Simulation summary

ωB97M-V//r2SCAN+rVV10 run on hydroxylated α-cristobalite SiO₂(101) with 4.9 single silanols per nm², reaction O-HfCl3* + H2O2 → O-HfCl2(OOH)* + HCl (co-reactant's ligand exchange; following O-H* + HfCl4 → O-HfCl3* + HCl; the grafted Hf is bonded to one O and one OH of the surface), 1.63 nm² cell (remark: r2SCAN+rVV10 missed its lab check on barriers) finished: surface reaction barrier from the adsorbed reactant, E_act = 1.10 eV, saddle-point energy relative to the separated reactants = 0.15 eV, activation energy of the reverse reaction starting from the adsorbed products = 0.11 eV, effective energy barrier including the desorption step (largest climb from any state to any later state) = 1.10 eV
HSE06-D3(BJ)//r2SCAN+rVV10 run on Si(111), with one OH on each top Si atom, reaction O-H* + HfCl4 → O-HfCl3* + HCl (first ligand exchange), 1.15 nm² cell (remark: r2SCAN+rVV10 missed its lab check on barriers; the saddle covers only part of the step) finished: surface reaction barrier from the adsorbed reactant, E_act = 0.26 eV, saddle-point energy relative to the separated reactants = -0.91 eV, ΔE‡_rev (referenced to an intermediate) = 0.36 eV, effective energy barrier including the desorption step (largest climb from any state to any later state) = 0.26 eV